First-principles data

Within r²SCAN, RhCuAuZn (Pmmm) is found to have a reflectance dip wavelength of 440 nm and a reflectance at the dip minimum of 49 %.
Within r²SCAN, ScZrPt4Ga2 (P-6m2) is found to have a reflectance dip wavelength of 550 nm and a reflectance at the dip minimum of 37 %.
LaPtZn4 (Pmma) was studied in r²SCAN, where its reflectance dip wavelength equals 620 nm and its reflectance at the dip minimum equals 53 %.
CaY2S3 (P-3m1) was studied in r²SCAN, where its reflectance dip wavelength equals 400 nm and its reflectance at the dip minimum equals 5 %.
ScCu8Au3 (P3m1) was studied in r²SCAN, where its reflectance dip wavelength equals 550 nm and its reflectance at the dip minimum equals 57 %.
Within r²SCAN, CeW2Si2C (P4/mmm) is found to have a reflectance dip wavelength of 420 nm and a reflectance at the dip minimum of 45 %.
Within r²SCAN, Mg2Ir5BeB2 (P4/mbm) is found to have a reflectance dip wavelength of 510 nm and a reflectance at the dip minimum of 37 %.
Within r²SCAN, Ti3NbN (Pm-3m) is found to have a reflectance dip wavelength of 490 nm and a reflectance at the dip minimum of 53 %.
Within r²SCAN, URu2Rh (P4/mmm) is found to have a reflectance dip wavelength of 520 nm and a reflectance at the dip minimum of 59 %.
Within r²SCAN, Sc6SiTe3Se2 (C2/m) is found to have a reflectance dip wavelength of 420 nm and a reflectance at the dip minimum of 30 %.
SrCoB (P4/nmm) was studied in r2SCAN+rVV10, where its reflectance dip wavelength equals 410 nm and its reflectance at the dip minimum equals 26 %.
Ba2CuAu6Ge (R-3m) was studied in r²SCAN, where its reflectance dip wavelength equals 570 nm and its reflectance at the dip minimum equals 46 %.
LiYPt2Ga2 (P-3m1) was studied in r²SCAN, where its reflectance dip wavelength equals 420 nm and its reflectance at the dip minimum equals 39 %.
CaLa2Pd4As4 (Pmmm) was studied in r²SCAN, where its reflectance dip wavelength equals 610 nm and its reflectance at the dip minimum equals 40 %.
Y5Mg4Ru4 (I4/m) was studied in r²SCAN, where its reflectance dip wavelength equals 550 nm and its reflectance at the dip minimum equals 57 %.
Within r²SCAN, LaZn2Ge2 (I4/mmm) is found to have a reflectance dip wavelength of 440 nm and a reflectance at the dip minimum of 53 %.
Cr4ZnGaC2 (P-6m2) was studied in r²SCAN, where its reflectance dip wavelength equals 460 nm and its reflectance at the dip minimum equals 41 %.
Zn7Al3 (C2/m) was studied in r²SCAN, where its reflectance dip wavelength equals 560 nm and its reflectance at the dip minimum equals 71 %.
NiGaTe (R-3m) was studied in r2SCAN+rVV10, where its reflectance dip wavelength equals 540 nm and its reflectance at the dip minimum equals 41 %.
Ir3InGa2 (P4/mmm) was studied in r²SCAN, where its reflectance dip wavelength equals 430 nm and its reflectance at the dip minimum equals 39 %.
Sc6AgAu5 (Cmmm) was studied in r²SCAN, where its reflectance dip wavelength equals 510 nm and its reflectance at the dip minimum equals 25 %.
Cu3TiTe3Se (R3m) was studied in r2SCAN+rVV10, where its reflectance dip wavelength equals 420 nm and its reflectance at the dip minimum equals 30 %.
Within r²SCAN, Sr2PdSi3 (Fmmm) is found to have a reflectance dip wavelength of 550 nm and a reflectance at the dip minimum of 34 %.
Within r²SCAN, BaMg6Au4 (P-6m2) is found to have a reflectance dip wavelength of 650 nm and a reflectance at the dip minimum of 69 %.